DFT results

When the model's 13 Si atoms bonded to four O in the amorphous SiO2 on the channel's lower face in a stack of HfO2/SiO2 on Si(110) is calculated with PBEsol on HSE06 geometries (remark: atoms' shifts narrowly missed their lab check; one small model of the interface; the frozen core made Si's shifts 12% too large in test molecules; includes this model's interface dipole), the mean initial-state Si 2p binding-energy shift (relative to the mean line inside the Si) is 1.05 eV, the lowest initial-state Si 2p binding-energy shift (relative to the mean line inside the Si) is 0.58 eV and the highest initial-state Si 2p binding-energy shift (relative to the mean line inside the Si) is 1.35 eV. We ran PBEsol on HSE06 geometries on the model's 16 Si atoms bonded to three Si and one O in the Si in a stack of nitrided SiO₂ layer on (110)-oriented Si (remark: atoms' shifts narrowly missed their lab check; one small model of the interface; the frozen core made Si's shifts 12% too large in test molecules) and found that its mean initial-state Si 2p binding-energy shift (relative to the mean line inside the Si) is 0.29 eV, its lowest initial-state Si 2p binding-energy shift (relative to the mean line inside the Si) is -0.02 eV and its highest initial-state Si 2p binding-energy shift (relative to the mean line inside the Si) is 0.49 eV.